Simulation summary

Ga1 N1 (space group P63mc), N knock-on, wurtzite phase, 20.6 eV PKA bonded to 4 Ga, 192 atoms, T = 0 K, launched ~3° off [10-10] and 59° off the vector to a bonded neighbor, aimed to miss the Ga atom 3.7 Å ahead by 0.5 Å, one MD run
functional: r2SCAN molecular dynamics
distance of the struck atom from its site (at 2.67 fs): 0.44 Å
distance of the struck atom from its site (at 4.02 fs): 0.66 Å
distance of the struck atom from its site (at 5.39 fs): 0.87 Å
distance of the struck atom from its site (at 8.28 fs): 1.29 Å
distance of the struck atom from its site (at 11.4 fs): 1.70 Å
distance of the struck atom from its site (at 17.7 fs): 2.41 Å

the reaction Si3H8* → SiH3SiH2SiH2* + H* on Si-terminated NbSi2(10-12) precovered with 7.8 CH3O per nm², 1.53 nm² cell
functional: rev-vdW-DF2
remark: this method missed its lab check on clean surfaces' barriers; the surface itself rearranges; the layer rearranges into a higher form than its reference, and a lower one may exist; the barrier may be too high, as the path starts above the reactants' lowest state
reverse activation barrier from the separately adsorbed products: 1.62 eV

diffusion of the pair of substitutional Mn and a vacancy on Ti sites along the (131) twin boundary in C54 TiSi2, with a the shortest axis and c the longest
functional: DFT (PBEsol)
remark: not checked against measurements; a lower path may exist
migration barrier (along [10-1]): 4.00 eV
migration barrier (in the plane, perpendicular to [10-1]): 4.56 eV
migration barrier in the easiest direction minus the bulk's: -0.11 eV
migration barrier in the easiest direction minus the bulk's, plus the segregation energy: -1.34 eV

(101) surface of α-cristobalite SiO2 with 4.9 Q³ silanols/nm², band of the bend of OH bonded to Hf and Si (one mode per cell) at the reacting site before the step O-HfBr3* + H2O → O-HfBr2(OH)* + HBr (earlier: HfBr4 binds at O-H and loses Br as HBr), cell area 1.6 nm²
functional: DFT (PBEsol)
remark: not checked against measurements; rough, from few k-points
infrared intensity (per cell, summed over both in-plane directions): 120 km/mol

cleavage of the Si–Ge bond by aqueous OH⁻ in the Si(GeH3)(OH)2-GeH3 cluster model of SiGe, no additional explicit H2O molecules, 1 mol/L etchant, associative route
functional: r2SCAN-D4/SMD//B3LYP-D4
remark: this method missed its lab check; in ωB97M-V/SMD it lies below a neighboring minimum, so is no barrier from that side; with so few waters the separated reactants lie too high, so the etchant seems too reactive
Gibbs energy of the second transition state relative to the separated reactants (Si-Ge breaks, 25 °C): -62.9 kJ/mol

amorphous In-Ga-Zn oxide (In:Ga:Zn = 1:2:1), In atom (with a share of the trapped electrons; neighbours O at 2.17, 2.26, 2.27 and 2.43 Å; nearest metal Zn at 2.80 Å; 1.64 Å from the defect) at an O vacancy (charge 0; the missing O was bonded to 1 In and 2 Zn; nearest metals Zn at 1.6 Å, In at 1.6 Å, Zn at 1.9 Å, Ga at 3.4 Å and Ga at 3.6 Å)
functional: HSE06 ΔSCF on r2SCAN geometries
remark: not checked against measurements; a learned potential made the glass
core-level In 3d binding-energy shift (relative to its element's mean in the defect-free film): -0.27 eV

the gas-phase abstraction Nb(N(CH3)2)5 + H → Nb(CH3NCH2)(N(CH3)2)4 + H2
functional: transition-state theory with Eckart tunneling on ωB97M-V//ωB97X-D3(BJ)
remark: not checked against measurements
log10 of the rate constant in cm³ molecule⁻¹ s⁻¹ (100 °C, high-pressure limit): -12.1
log10 of the rate constant in cm³ molecule⁻¹ s⁻¹ (200 °C, high-pressure limit): -11.8
log10 of the rate constant in cm³ molecule⁻¹ s⁻¹ (300 °C, high-pressure limit): -11.5
log10 of the rate constant in cm³ molecule⁻¹ s⁻¹ (400 °C, high-pressure limit): -11.3

the aqueous cleavage of the Si-O bond of Si(OH)3-OPO(OH)2 (a cluster model of phosphosilicate glass) by water (helped by NH3), 3 further explicit waters, etchant at 1 mol/L, associative path
functional: ωB97M-V/SMD//B3LYP-D4
remark: this method missed its lab check
Gibbs energy barrier at 25 °C (largest rise from the reactants or any minimum reached first): 50.3 kJ/mol
log10 of the Eyring rate per bond in s⁻¹ (25 °C, 1 mol/L of etchant): 4.0

decomposition of chemisorbed or physisorbed Hf(NH)Br3 to surface-bound Hf(NH)Br2 and Br on Hf/N-terminated HfN(100)
functional: optB88-vdW//rev-vdW-DF2
remark: this method puts whole depositions too far uphill
reaction energy (each species adsorbed separately): 0.61 eV

ordered In0.5Al0.5P (space group P-4m2), Nb atom occupying an Al lattice site, each chemical potential set to the energy per atom of the pure element
functional: HSE06 hybrid DFT
remark: a hybrid suits this metal reservoir poorly; not checked against measurements
formation energy with Fermi level in mid gap: 1.77 eV
most stable charge with Fermi level in mid gap: 0.00 e
formation energy with Fermi level at valence band top (charge +2): 0.79 eV
formation energy with Fermi level at valence band top (charge +1): 0.98 eV
formation energy with Fermi level at valence band top (charge 0): 1.77 eV
formation energy with Fermi level at valence band top (charge -1): 3.86 eV

amorphous In-Ga-Zn-O (In:Ga:Zn = 1:3:6), Ga atom (with a share of the trapped electrons; neighbours O at 1.89, 1.93 and 1.94 Å; nearest metal Zn at 2.36 Å; 2.61 Å from the defect) at interstitial H (charge -1; as a hydroxyl; nearest metals Zn at 2.4 Å, Ga at 2.4 Å, Ga at 2.6 Å, Ga at 2.8 Å and Zn at 3.1 Å)
functional: HSE06 ΔSCF on r2SCAN geometries
remark: not checked against measurements; a learned potential made the glass; metals trap two of the electrons, and in HSE06 such forms are almost never as stable as charge +1; without the cell's charged background, about 0.2 eV higher per unit of positive charge
core-level Ga 2p binding-energy shift (relative to its element's mean in the defect-free film): -0.64 eV

Ir(C2H4)2Cp adsorbed on Ir(111) precovered with 1.2 (Cp) per nm², 1.61 nm² cell
functional: rev-vdW-DF2
longest Ir-C bond length within the adsorbate: 2.30 Å
longest C-C bond length within the adsorbate: 1.44 Å

reaction Ni(CH2CHCH2)(Cp)* → Ni(CH2CHCH2)* + (Cp)* on Ni-terminated δ-Ni2Si(100) (axes b < a < c) precovered with 2.9 N(CH3)2 per nm², surface cell area 1.05 nm²
functional: harmonic transition-state theory on rev-vdW-DF2
remark: this method missed its lab check on clean surfaces' barriers; the layer rearranges into a higher form than its reference, and a lower one may exist; an adsorbate's ring lies on the surface, and has nearly left its metal; the barrier may be too high, as the path starts above the reactants' lowest state; may be too fast, as any rise to the separated fragments isn't counted
log10 of the forward rate constant in s⁻¹ (200 °C): 2.2
log10 of the forward rate constant in s⁻¹ (300 °C): 4.1
log10 of the forward rate constant in s⁻¹ (400 °C): 5.5

Y diffusion in bulk hcp Ru
functional: RPBE
remark: the same calculation in r2SCAN missed its lab check
energy of the substitutional Y above the most stable state of Y there: 0.00 eV
energy of the pair of substitutional Y and a vacancy on Ru sites above the most stable state of Y there: 1.87 eV

tetragonal P42/nmc HfO2 with Tb substituting 18.8% of the cation sites and charge-compensating vacancies on 4.69% of the O sites, zero stress, one Hf26Tb6O61 special quasirandom structure (SQS)
functional: DFT (PBEsol)
remark: the same calculation in r2SCAN+rVV10 missed its lab check; the tetragonal cell is distorted, and is tetragonal only on average; linear only in small fields; functionals disagree widely; nearer to cubic than to tetragonal
mean static permittivity (at fixed strain): 29.8
lowest principal static permittivity (at fixed strain): 26.8
middle principal static permittivity (at fixed strain): 29.1
highest principal static permittivity (at fixed strain): 33.4

anatase TiO2 (I41/amd) with Hf on 1.56% of the Ti sites (4.6×10²⁰ cm⁻³), periodic array of neutral dopants, at the undoped r2SCAN lattice, no spin-orbit coupling
functional: LAK on r2SCAN geometries
remark: not checked against measurements
dopant scattering potential for electrons (rms matrix element times cell volume, between states 0.66 Å⁻¹ apart and 0.12 eV from the band edge): 37 eV Å³

clean W(110), C atom (bonded to 2 H, N and C; one of 2 alike) of intact adsorbed trimethyl(pyrrolidino)silane, areal coverage of 0.88 per square nanometer
functional: RPBE ΔSCF on r2SCAN+rVV10 geometries
remark: its lab check passed, but had no case like this
core-level C 1s binding energy (from the Fermi level, calibrated to one measured line): 285.68 eV

the reaction SiCl4* → SiCl3* + Cl* on Si-terminated Mo3Si(110) precovered with 14.8 F per nm², 1.35 nm² cell
functional: harmonic transition-state theory on optB88-vdW//rev-vdW-DF2
remark: the same calculation in rev-vdW-DF2 missed its lab check on clean surfaces' barriers; the layer has a lower arrangement that the search missed; the barrier may be too high, as the path starts above the reactants' lowest state; the surface itself rearranges; the layer rearranges into a higher form than its reference, and a lower one may exist; may include a further rebuilding of the surface; no saddle was found on the path
log10 of the reaction probability per collision from the gas (300 °C, if the layer doesn't block it): -18.3

unsaturated Si bond on an Si atom bonded to one Ge, one O and one Si near the interface of HfO2/SiO2 on Si0.75Ge0.25(001) with the in-plane lattice constant of Si, 0.6 Å into the Si0.75Ge0.25 from interface 1, the upper (001) face of Si0.75Ge0.25 against SiO2, total charge 0, reaction: Si• + H2O → Si-OH + H
functional: HSE06 hybrid DFT
remark: one path at one site in one model; the released atom ends up bonded, not free; an end point may not be fully relaxed; not checked against measurements
energy of the transition state relative to the neutral dangling bond alone and H2O in the gas: 0.53 eV

one O atom on free-standing graphene with a six-atom hole (one ring) whose 6 rim atoms are replaced by O, atom at the site where it lands
functional: r2SCAN+rVV10
harmonic wavenumber of the guest with the sheet held still (highest mode): 737 cm-1
harmonic wavenumber of the guest with the sheet held still (2nd highest mode): 483 cm-1
harmonic wavenumber of the guest with the sheet held still (3rd highest mode): 406 cm-1

amorphous MgSiO3 network, reaction Si-O + HCl → Si-Cl + H-O of one molecule with one Si-O bond, breaking one 1.62 Å bond picked to give a low-energy product, where the target Si has 4 bonds to O and the outgoing O has 1 to Si and 2 to Mg, the breaking one meeting the others at 93° and 145°
functional: r2SCAN+rVV10
remark: a learned potential made the glass; other bonds change too; the molecule splits at another bond first
zero-point correction to the reaction energy (from the free gas and the empty glass): 0.17 eV

ordered AlSb0.75As0.25 (space group P-43m), Ir atom occupying an Al lattice site, ordered alloy
functional: r2SCAN+rVV10
remark: the spin is unsure; a lower state may be missing
unpaired electrons (charge +1): 1
local moment on the Ir atom (charge +1, in its PAW sphere): 0.35 μB

4H-SiC, pair made of a N atom occupying a C lattice site and an O atom occupying a C lattice site, at two h-type C lattice sites, spin moment 1 μB in the +2 charge state and 0 μB in the +1 charge state, the +1 state being metastable rather than the lowest-energy form
functional: HISS
remark: the pair isn't bound at some charges
mass-weighted displacement ΔQ between the charge states (+2/+1): 2.34 amu^½ Å
largest displacement of an atom between the charge states (+2/+1): 0.26 Å

adsorbed Al monomer at a type-B step (triangular microfacet) on Pd(111)
functional: transition-state theory on RPBE with PBEsol's prefactor
remark: the same calculation in r2SCAN+rVV10 missed its lab check on barriers; the adatom is metastable, as it's lower once it enters or rearranges the surface; the slab's magnetism may be an artefact
rate per path of hopping on the terrace (25 °C): 1.3e+10 s⁻¹
rate per path of hopping on the terrace (100 °C): 4.1e+10 s⁻¹
rate per path of hopping on the terrace (250 °C): 1.5e+11 s⁻¹